First-principles data

tetragonal Al2Sn(BO3)2F2 (I41/amd), antimony substitutional on tin (Sb_Sn), at the defect's most favorable μ limit by r2SCAN with HSE06 band edges (remark: further charges may be stable) → defect formation energy of the +1 charge state for EF at the valence band edge -1.39 eV, defect formation energy of the 0 charge state for EF at the valence band edge 2.04 eV, defect formation energy of the -1 charge state for EF at the valence band edge 5.82 eV, defect formation energy of the -2 charge state for EF at the valence band edge 10.22 eV, defect formation energy of the -3 charge state for EF at the valence band edge 15.11 eV
tetragonal Nb7Mo (P4/mmm) by r2SCAN → distance between the nearest niobium and molybdenum atoms 2.80 Å, nearest-neighbour Nb–Nb distance 2.84 Å